Simulation summary

According to DFT (PBEsol), the (110) surface of PtNiSi2 in P4mm (4.6 Å film) has a ⟨dNN⟩ of 2.334 Å, an extent of the slab's atomic coordinates along the surface normal of 2.587 Å and a shortest nearest-neighbor distance of 2.272 Å.
At the DFT-LDA level, the (11-20) facet of Li2MoO6Zr in R-3, #148 (7.6 Å thick layer) shows a ⟨dNN⟩ of 1.862 Å, an extent of the slab's atomic coordinates along the surface normal of 6.886 Å and a shortest nearest-neighbor distance of 1.734 Å.
At the DFT (PBE) level, the (110) facet of Fe2Ni in I4/mmm, #139 (8.8 Å thick layer) shows a ⟨dNN⟩ of 2.465 Å, an extent of the slab's atomic coordinates along the surface normal of 6.995 Å and a shortest nearest-neighbor distance of 2.448 Å.
According to rev-vdW-DF2, a 2D sheet of 3R graphite (C) (3-layer slab) has a ⟨dNN⟩ of 1.423 Å, a vertical distance between the top and bottom atoms of 6.690 Å and an average interlayer distance d of 3.345 Å.
At the DFT (PBEsol) level, the (100) surface of CoPtNi2Si4 in P21/m (7.7 Å film) shows a ⟨dNN⟩ of 2.283 Å, an extent of the slab's atomic coordinates along the surface normal of 6.643 Å and a shortest nearest-neighbor distance of 2.233 Å.
According to DFT (PBEsol), the (100) facet of ε-AuSn2 (6.9 Å thick layer) has a ⟨dNN⟩ of 2.720 Å, an extent of the slab's atomic coordinates along the surface normal of 5.293 Å and a shortest nearest-neighbor distance of 2.697 Å.
At the DFT (PBEsol) level, a slab model of the (110) surface of Si2W (≈11 Å thick, W → Ta substitution at the outermost W sites) shows a ⟨dNN⟩ of 2.579 Å, a vertical distance between the top and bottom atoms of 9.110 Å and a shortest interatomic distance between a substituted site and the remainder of the film of 2.601 Å.
According to r2SCAN meta-GGA, the (010) surface of AgAlO2 in Pna21 (3.4 Å film) has a ⟨dNN⟩ of 1.812 Å, an extent of the slab's atomic coordinates along the surface normal of 2.788 Å and a shortest nearest-neighbor distance of 1.701 Å.